Computed values

[DD-PBE0 on HSE06 geometries] α-quartz GeO₂ (space group P3₁21), Al_Ge center, charge 0, spin 1/2, about C1 symmetry, nucleus: Al with 4 O at 1.70 to 1.87 Å, part of the defect, 1.87 Å from the atom with the most spin (remark: HSE06, which gave the structure, may spread the hole too far): quadrupole coupling eQVzz/h of ²⁷Al = 16.3 MHz, net spin on the atom (in its Voronoi cell) = -0.010 electrons
[HSE06] alpha-Al2O3 (space group R-3c), Ga on Al's site next to N on O's site, charge +2, spin 1/2, about C1 symmetry, nucleus: Al with 5 O at 1.84 to 1.96 Å and 1 N at 2.10 Å, 2.1 Å from the atom with the most spin: quadrupole coupling eQVzz/h of ²⁷Al = 4.72 MHz, field-gradient asymmetry η = 0.56, net spin on the atom (in its Voronoi cell) = 0.004 electrons, net s spin on the atom (in its PAW sphere) = -0.002 electrons, net d spin on the atom (in its PAW sphere) = 0.002 electrons
[PBEsol on HSE06 geometries] AlN, Hf_Al–Sc_Al center, charge 0, spin 1/2, about C1 symmetry, nucleus: Al with 4 N at 1.88 to 1.89 Å, 5.4 Å from the atom with the most spin: quadrupole coupling eQVzz/h of ²⁷Al = 1.81 MHz, net spin on the atom (in its Voronoi cell) = 0.006 electrons
[PBEsol on HSE06 geometries] ZrHfO₄ (space group Pc), Al_Zr–Y_Zr center, polar orthorhombic phase, Hf and Zr in alternate (001) planes, charge -1, spin 1/2, about C1 symmetry, nucleus: Al with 6 O at 1.91 to 2.01 Å, part of the defect, 1.91 Å from the atom with the most spin (remark: this charge is never the stable one): quadrupole coupling eQVzz/h of ²⁷Al = -4.30 MHz, net spin on the atom (in its Voronoi cell) = -0.007 electrons
[HSE06] bixbyite Y₂O₃, Al_Y–Ge_Y center, charge 0, spin 1/2, on the Y site with 6 O at a mean 2.28 Å and the Y site with 6 O at a mean 2.28 Å, about C1 symmetry, nucleus: Al with 4 O at 1.82 to 1.89 Å, part of the defect, 3.87 Å from the atom with the most spin (remark: this charge is never the stable one): quadrupole coupling eQVzz/h of ²⁷Al = -5.66 MHz, field-gradient asymmetry η = 0.40, net spin on the atom (in its Voronoi cell) = 0.000 electrons
[HSE06] rutile SnO2 (space group P42/mnm), Al on Sn's site next to Ga on Sn's site, charge -1, spin 1/2, about Cs symmetry, nucleus: Al with 6 O at 1.87 to 2.09 Å, part of the defect, 2.09 Å from the atom with the most spin: quadrupole coupling eQVzz/h of ²⁷Al = -3.25 MHz, field-gradient asymmetry η = 0.23, net spin on the atom (in its Voronoi cell) = -0.007 electrons, net s spin on the atom (in its PAW sphere) = -0.002 electrons, net p spin on the atom (in its PAW sphere) = -0.003 electrons, net d spin on the atom (in its PAW sphere) = -0.002 electrons
[DD-PBE0 on HSE06 geometries] hexagonal La2O3 (space group P-3m1), Al on La's site next to Sr on La's site, charge 0, spin 1/2, about C1 symmetry, nucleus: Al with 4 O at 1.79 to 1.81 Å, part of the defect, 3.36 Å from the atom with the most spin (remark: a lower, rearranged state exists): quadrupole coupling eQVzz/h of ²⁷Al = 6.34 MHz, net spin on the atom (in its Voronoi cell) = -0.003 electrons
[DD-PBE0 on HSE06 geometries] low quartz (SiO₂), Al_Si–Sn_Si center, charge 0, spin 1/2, about C1 symmetry, nucleus: Al with 4 O at 1.69 to 1.82 Å, part of the defect, 1.82 Å from the atom with the most spin (remark: HSE06, which gave the structure, may spread the hole too far): quadrupole coupling eQVzz/h of ²⁷Al = 17.0 MHz, net spin on the atom (in its Voronoi cell) = -0.011 electrons
[PBEsol on HSE06 geometries] C (space group Fd-3m), Al_C–O_C center, charge 0, spin 1/2, about Cs symmetry, nucleus: Al with 1 O at 1.71 Å and 3 C at 1.77 to 1.80 Å, part of the defect, 2.66 Å from the atom with the most spin: quadrupole coupling eQVzz/h of ²⁷Al = 23.1 MHz, net spin on the atom (in its Voronoi cell) = 0.010 electrons